Computed values

Task: estimate the DFT (r2SCAN) result for the 193Ir Mössbauer spectrum of Cu2NiIrO6 in P1.
Answer: ΔEQ(Ir) 1.58 mm/s, principal EFG component Vzz at the Ir site 10.0 ×10²¹ V/m² and EFG asymmetry parameter η at the Ir site 0.38

Q: What does r²SCAN+rVV10 give for the 197Au Mössbauer spectrum of Rb2AuTaSe4 in Fddd?
A: The ΔEQ(Au) is -1.40 mm/s, the principal EFG component Vzz at the Au site is -13.2 ×10²¹ V/m² and the EFG asymmetry parameter η at the Au site is 0.13.

Task: estimate the DFT (r2SCAN) result for the 197Au Mössbauer spectrum of BaMg9Au2 in I41/amd.
Answer: ΔEQ(Au) 1.03 mm/s, principal EFG component Vzz at the Au site 8.72 ×10²¹ V/m² and EFG asymmetry parameter η at the Au site 0.84

Task: estimate the DFT (r2SCAN) result for the 193Ir Mössbauer spectrum of Ir3Co3Mo2 in No. 187.
Answer: ΔEQ(Ir) 0.04 mm/s

Q: What does DFT (r2SCAN) give for the 193Ir Mössbauer spectrum of Ir2RhAc4 in No. 12?
A: The ΔEQ(Ir) is -2.60 mm/s, the principal EFG component Vzz at the Ir site is -16.8 ×10²¹ V/m² and the EFG asymmetry parameter η at the Ir site is 0.07.

Task: estimate the DFT (r2SCAN) result for the 193Ir Mössbauer spectrum of VWIrPt in Pmmm.
Answer: ΔEQ(Ir) -1.22 mm/s, principal EFG component Vzz at the Ir site -7.84 ×10²¹ V/m² and EFG asymmetry parameter η at the Ir site 0.20

Task: estimate the r²SCAN+rVV10 result for the 197Au Mössbauer spectrum of K5AuP2 in P63/mmc.
Answer: ΔEQ(Au) -6.77 mm/s, principal EFG component Vzz at the Au site -63.8 ×10²¹ V/m² and EFG asymmetry parameter η at the Au site 0.00

Q: What does DFT (r2SCAN) give for the 193Ir Mössbauer spectrum of IrLa2Ge3 in No. 25?
A: The ΔEQ(Ir) is 5.32 mm/s, the principal EFG component Vzz at the Ir site is 34.2 ×10²¹ V/m² and the EFG asymmetry parameter η at the Ir site is 0.26.

Task: estimate the DFT (r2SCAN) result for the 197Au Mössbauer spectrum of GaAuZr4C2 in No. 187.
Answer: ΔEQ(Au) -2.87 mm/s, principal EFG component Vzz at the Au site -27.1 ×10²¹ V/m² and EFG asymmetry parameter η at the Au site 0.00

Q: What does DFT (r2SCAN) give for the 197Au Mössbauer spectrum of AuCu3Sr2Sb4 in No. 115?
A: The ΔEQ(Au) is -0.47 mm/s, the principal EFG component Vzz at the Au site is -4.45 ×10²¹ V/m² and the EFG asymmetry parameter η at the Au site is 0.00.

Q: What does DFT (r2SCAN) give for the 193Ir Mössbauer spectrum of AuIr2Si4 in No. 166?
A: The ΔEQ(Ir) is -0.80 mm/s, the principal EFG component Vzz at the Ir site is -5.20 ×10²¹ V/m² and the EFG asymmetry parameter η at the Ir site is 0.00.

Task: estimate the DFT (r2SCAN) result for the 197Au Mössbauer spectrum of Au2Cu2Ni in No. 12.
Answer: ΔEQ(Au) -0.26 mm/s, principal EFG component Vzz at the Au site -2.41 ×10²¹ V/m² and EFG asymmetry parameter η at the Au site 0.27